compound & space group & system & method & remark & result \\
\hline
orthorhombic MoGeSi & Cmmm, #65 & (100) facet, 9.3 Å slab & RPBE & doubtful: it includes the strain energy of another functional's geometry & surface formation energy 1.68 J/m2 \\
alpha-tungsten disilicide & - & (001) facet, 7.8 Å slab & PW91 & - & DOS near E$_{F}$ (about ±0.2 eV) 0.602 states/eV per atom \\